First-principles data

ZrGe(110) on a NdPt2(110) substrate; r2SCAN+rVV10; work of separation per unit area 3.22 J/m²; minimum interfacial distance 2.58 Å; work function difference (film minus the substrate) 0.0965 eV
Au(111) on an Os(10-11) substrate; r2SCAN+rVV10; work of separation per unit area 3.70 J/m²; minimum interfacial distance 2.69 Å; work function difference (film minus the substrate) -0.230 eV
Ti2GaC(0001) on a body-centered cubic W(110) substrate; r2SCAN+rVV10; work of separation per unit area 5.09 J/m²; minimum interfacial distance 2.60 Å; work function difference (film minus the substrate) -0.189 eV
Pm-3n Nb3Au(100) on Pnma Cs2S(100); r2SCAN+rVV10 with HSE06 band edges (remark: this method failed a lab check: a barrier's change between two metals on one substrate); n-type barrier height 1.20 eV; p-type barrier height 2.02 eV
Na(100) on a NdOCl(001) substrate; r2SCAN+rVV10 (remark: this method failed a lab check: work of separation); work of separation per unit area 0.266 J/m²
Ba3SnO(111) on an Au(111) substrate; r2SCAN+rVV10; work of separation per unit area 2.10 J/m²; minimum interfacial distance 2.90 Å; work function difference (film minus the substrate) -2.68 eV
Pmn21 Ag3PS4(110) on P63mc ZnO(10-10); r2SCAN+rVV10; work of separation per unit area 0.723 J/m²; minimum interfacial distance 2.25 Å; interface dipole (ID) 0.200 eV
MgWO4(110)/HfSe3(10-1); r2SCAN+rVV10 with HSE06 band edges; valence band offset ΔEv (positive if lower in the substrate) -3.48 eV; conduction band offset ΔEc (positive if lower in the substrate) 0.510 eV
HfB2(10-11) on a Ta2B(211) substrate; r2SCAN+rVV10; work of separation per unit area 4.17 J/m²; minimum interfacial distance 1.79 Å; work function difference (film minus the substrate) -0.198 eV
CuScO2(10-10) on a Bi2O2Se(112) substrate, coincidence cell 2; r2SCAN+rVV10; work of separation per unit area 0.544 J/m²; minimum interfacial distance 2.30 Å; interface dipole (ID) 0.0323 eV
InSe(0001) (P63/mmc)/SrMg2Bi2(0001); r2SCAN+rVV10 with HSE06 band edges; valence band offset ΔEv (positive if lower in the substrate) -1.78 eV; conduction band offset ΔEc (positive if lower in the substrate) -1.22 eV
Na4OI2(001) on a Ba3P14(010) substrate; r2SCAN+rVV10; work of separation per unit area 0.187 J/m²; minimum interfacial distance 2.81 Å; interface dipole (ID) -0.717 eV
RbAu(110)/tetragonal GeO2(110); r2SCAN+rVV10 with HSE06 band edges; valence band offset ΔEv (positive if lower in the substrate) 3.84 eV; conduction band offset ΔEc (positive if lower in the substrate) 0.269 eV
SrCN2(01-12) on a WSe2(0001) substrate; r2SCAN+rVV10; work of separation per unit area 0.332 J/m²; minimum interfacial distance 3.28 Å; interface dipole (ID) -0.173 eV
monoclinic MoO2(10-1) on a TiSi(110) substrate; r2SCAN+rVV10; work of separation per unit area 2.11 J/m²; minimum interfacial distance 1.70 Å; work function difference (film minus the substrate) 1.99 eV
Al(110) on a Nb2C(100) substrate, coincidence cell 4; r2SCAN+rVV10; work of separation per unit area 3.92 J/m²; minimum interfacial distance 2.04 Å; work function difference (film minus the substrate) 0.656 eV
CaCd2Sb2(10-11) on a TiO2(100) (P42/mnm) substrate; r2SCAN+rVV10; work of separation per unit area 0.681 J/m²; minimum interfacial distance 2.28 Å; interface dipole (ID) -1.26 eV
In(101) on a Rh2P(100) substrate, coincidence cell 4; r2SCAN+rVV10; work of separation per unit area 3.48 J/m²; minimum interfacial distance 2.65 Å; work function difference (film minus the substrate) -0.659 eV
BeO(11-20)/Bi12GeO20(100); r2SCAN+rVV10 with HSE06 band edges; valence band offset ΔEv (positive if lower in the substrate) -1.07 eV; conduction band offset ΔEc (positive if lower in the substrate) 5.16 eV
Re(10-10)/La2Si2O7(001) contact; r2SCAN+rVV10 with HSE06 band edges (remark: this method failed a lab check: a barrier's change between two metals on one substrate); n-type barrier height 3.20 eV; p-type barrier height 3.75 eV
Fe2O3(0001)/AlTaO4(010); r2SCAN+rVV10 with HSE06 band edges; valence band offset ΔEv (positive if lower in the substrate) 0.891 eV; conduction band offset ΔEc (positive if lower in the substrate) -0.649 eV
PbBi2S4(001)/InP(110); r2SCAN+rVV10 with HSE06 band edges; valence band offset ΔEv (positive if lower in the substrate) -0.271 eV; conduction band offset ΔEc (positive if lower in the substrate) -0.371 eV
NiSi(001)/CaSe(100) contact; r2SCAN+rVV10 with HSE06 band edges (remark: this method failed a lab check: a barrier's change between two metals on one substrate); n-type barrier height 0.966 eV; p-type barrier height 1.88 eV
Ir(111)/berlinite-type GaPO4(01−12) interface; r2SCAN+rVV10 with HSE06 band edges; n-type barrier height 2.70 eV